{"compound": "pristine (001) facet of m-HfO2", "system": "F atom (bonded to W, and to 2 Hf of the surface; one of 2 alike) of intact adsorbed WF6, coverage 0.95 per nm²", "method": "r2SCAN ΔSCF on r2SCAN+rVV10 geometries", "remark": "not checked against measurements; the surface is metastable, as it has a lower form; at best metastable, as a reacted form is lower; a bond of the surface opens", "ΔBE(F 1s) vs. F bonded to W in WF6(g) [eV]": -1.42, "initial-state contribution to the F 1s core-level shift relative to F bonded to W in gas-phase WF6 [eV]": -0.09, "final-state contribution to the F 1s core-level shift relative to F bonded to W in gas-phase WF6 [eV]": -1.33}
{"compound": "A-La2O3", "system": "Y(La)-F(O) complex, charge +1, on the O site with 6 La at 2.73 Å, atom: F with 5 La at 2.76 to 2.85 Å, 1 Y at 2.86 Å and 6 O at 3.01 to 3.12 Å, part of the defect", "method": "PBEsol ΔSCF on r2SCAN geometries", "remark": "such values missed their lab check, which had only other elements", "ΔEB(F 1s) relative to F_O (q = +1) [eV]": -0.12}